Calculated properties

## C at the asymmetric 31° grain boundary (-5 -3 4)/(-3 2 1) in θ-CuAl2, lowest arrangement found, 5.44 solute atoms per nm²
RPBE results
remark: not checked against measurements; the solute changed the boundary's structure; a lower structure may exist
average segregation energy per solute atom relative to the most stable site in bulk CuAl2 (negative if bound): -0.56 eV